DFT results

* Bi4 La1 Sb1 Y4 [Immm]: vdW-DF-C09 (remark: doubtful: it includes the strain energy of another functional's geometry) ΔE_mix vs. Immm La5Bi4Sb and Immm Y5Bi4Sb 10.14 meV per atom